First-principles data

We ran r2SCAN on an O atom (bonded to 1 In and 2 Ga; 3.36 Å from the defect) at interstitial H (charge -1; as a hydroxyl; nearest metals Ga at 2.3 Å, In at 2.6 Å, Zn at 3.0 Å, Ga at 3.1 Å and In at 3.1 Å) in InGaZnO4 (amorphous, low density, 4.75 g/cm³) (remark: such values missed their lab check; a learned potential made the glass; metals trap two of the electrons, and in HSE06 such forms are almost never as stable as charge +1) and found that its ¹⁷O quadrupole coupling constant (C_Q) is 5.34 MHz and its η (EFG) is 0.40. We ran LAK on r2SCAN geometries on an O atom (bonded to 2 Ga and 1 Zn; 3.71 Å from the defect) at interstitial H (charge -1; as a hydroxyl; nearest metals Ga at 2.4 Å, Zn at 2.6 Å, Ga at 2.6 Å, Ga at 2.6 Å and In at 2.9 Å) in a-In–Ga–Zn–O with cation ratio In:Ga:Zn = 2:1:1 (remark: such values missed their lab check; a learned potential made the glass; the structure isn't a minimum in HSE06; metals trap two of the electrons, and in HSE06 such forms are almost never as stable as charge +1; includes a lasting rearrangement of the glass; the sign means little, as η is near 1) and found that its ¹⁷O quadrupole coupling constant (C_Q) is -3.36 MHz. We ran LAK on r2SCAN geometries on an O atom (bonded to 2 Ga and 1 Zn at 1.82 to 1.91 Å) in a-In–Ga–Zn–O with cation ratio In:Ga:Zn = 1:1:2 (quenched sample no. 1, free of defects) (remark: such values missed their lab check; a learned potential made the glass) and found that its ¹⁷O quadrupole coupling constant (C_Q) is 5.59 MHz. We ran LAK on r2SCAN geometries on an O atom (bonded to 2 In and 1 Ga; 3.84 Å from the defect) at interstitial H (charge -1; as H on metal; nearest metals Zn at 1.6 Å, In at 1.8 Å, In at 3.0 Å, Ga at 3.2 Å and In at 3.2 Å) in a-In–Ga–Zn–O with cation ratio In:Ga:Zn = 4:1:1 (remark: such values missed their lab check; a learned potential made the glass; usually not the lowest form at this charge) and found that its ¹⁷O quadrupole coupling constant (C_Q) is 3.23 MHz. We ran HSE06 on r2SCAN geometries on an O atom (bonded to 1 In and 3 Zn at 2.01 to 2.17 Å) in amorphous In-Zn oxide (In:Zn = 1:2) (defect-free, quenched sample 1) (remark: such values missed their lab check; a learned potential made the glass) and found that its ¹⁷O quadrupole coupling constant (C_Q) is 3.77 MHz. We ran r2SCAN on an O atom (bonded to 1 In and 3 Zn; 3.00 Å from the defect) at an O vacancy holding one H (charge +1; as H on metal; the missing O was bonded to 1 In and 3 Zn; nearest metals Zn at 1.8 Å, In at 2.1 Å, Zn at 2.4 Å, Zn at 2.4 Å and In at 3.6 Å) in a-In–Ga–Zn–O with cation ratio In:Ga:Zn = 5:1:6 (remark: such values missed their lab check; a learned potential made the glass) and found that its ¹⁷O quadrupole coupling constant (C_Q) is 2.61 MHz and its η (EFG) is 0.16. When an O atom (bonded to 1 In and 2 Ga; 3.85 Å from the defect) at interstitial H (charge +1; as a hydroxyl; nearest metals Zn at 2.5 Å, Zn at 2.7 Å, Ga at 2.8 Å, In at 2.8 Å and In at 2.9 Å) in a-In–Ga–Zn–O with cation ratio In:Ga:Zn = 2:2:1 is calculated with LAK on r2SCAN geometries (remark: such values missed their lab check; a learned potential made the glass), the ¹⁷O quadrupole coupling constant (C_Q) is 4.75 MHz. When an O atom (bonded to 2 Ga and 1 Zn; 3.02 Å from the defect) at an O vacancy holding two H (charge 0; as two H on metals; the missing O was bonded to 2 Ga and 1 Zn; nearest metals Ga at 1.9 Å, Ga at 2.0 Å, Zn at 2.2 Å, Ga at 3.1 Å and Ga at 3.2 Å) in a-In–Ga–Zn–O with cation ratio In:Ga:Zn = 1:3:2 is calculated with LAK on r2SCAN geometries (remark: such values missed their lab check; a learned potential made the glass), the ¹⁷O quadrupole coupling constant (C_Q) is 3.98 MHz.